- TiN(001) on Ni2B(112) (CuAl2 structure): r2SCAN+rVV10 W<sub>sep</sub> 2.64 J/m², W<sub>ad</sub> (capped at 2γ_metal) 2.64 J/m², interlayer distance at the interface 1.78 Å